Calculated properties

InGaZnO4 in a low-density amorphous state at 5.24 g/cm³, O atom (bonded to 2 Ga and 1 Zn; 2.94 Å from the defect) at an O vacancy holding one H (charge +1; as H on metal; the missing O was bonded to 2 Ga and 1 Zn; nearest metals Ga at 1.9 Å, Zn at 2.7 Å, Ga at 3.1 Å, Zn at 3.2 Å and Ga at 3.3 Å)
functional: DFT-r2SCAN
remark: such values missed their lab check; a learned potential made the glass
electric quadrupole coupling constant C_Q of the O-17 nucleus: 5.59 MHz
electric-field-gradient (EFG) asymmetry η: 0.44